Simulation summary

At the r²SCAN level, the fcc Cu(111) / fluorite PtAl2(110) junction (from bottom to top, interface supercell of 14:3 surface cells, strain no more than 2.4%, close-packed rows 4° off those of the crystal before) (remark: an idealized interface) shows a bottom Cu net Bader charge per unit interface area of -2.9 e/nm² and a net Bader charge per area of the upper PtAl2 of 2.9 e/nm². At the r²SCAN level, the fcc Cu(001) / Si-terminated fluorite CoSi2(001) junction (bottom layer first, 9 lower to 4 upper surface cells, strain at most 0.5%, close-packed rows parallel) (remark: an idealized interface; a lower structure may exist) shows a bottom Cu net Bader charge per unit interface area of -0.8 e/nm² and a net Bader charge per area of the upper CoSi2 of 0.8 e/nm².